{"formula": "GdMoO5", "sg": "P21/c", "xc": "DFT (r2SCAN)", "remark": "has imaginary modes", "most negative phonon frequency [cm⁻¹]": -40, "highest lattice vibrational frequency [cm⁻¹]": 989}
{"formula": "SrZn2Sn2", "sg": "P21/m", "xc": "DFT (r2SCAN)", "remark": "has imaginary modes", "most negative phonon frequency [cm⁻¹]": -15, "highest lattice vibrational frequency [cm⁻¹]": 204}
{"formula": "PbSe", "sg": "Pm-3m, cubic", "xc": "r2SCAN+rVV10", "remark": "has imaginary modes", "most negative phonon frequency [cm⁻¹]": -96, "highest lattice vibrational frequency [cm⁻¹]": 145}
{"formula": "Ag3Cu2F7", "sg": "I4/mmm", "xc": "DFT (r2SCAN)", "remark": "has imaginary modes", "most negative phonon frequency [cm⁻¹]": -704}